RPBE//r²SCAN+rVV10 run on Si(001)-(2×1):H at an in-plane strain of −3.0%, reaction SiCl2(g) + H* → SiHCl2* (insertion in a surface bond) at a surface Si atom, 2.22 nm² cell (remark: not checked against measurements) finished: transition-state energy relative to the adsorbed state = 0.42 eV, saddle-point energy relative to the separated reactants = 0.81 eV, activation energy of the reverse reaction = 1.86 eV, energetic span δE, max(E_j − E_i) with state j after state i = 0.81 eV
rev-vdW-DF2//r²SCAN+rVV10 run on a-SiO2 with 4.1 OH/nm², reaction O-H* + SiH3(NSi2H6) → O-SiH3* + disilazane (first ligand exchange), 1.45 nm² cell (remark: r2SCAN+rVV10 missed its lab check on barriers; one patch of a glass that a learned potential made) finished: transition-state energy relative to the adsorbed state = 0.50 eV, saddle-point energy relative to the separated reactants = -0.15 eV, backward barrier from the adsorbed products = 0.80 eV, energetic span of the reaction path, desorption included (largest rise from any state to a later one) = 0.50 eV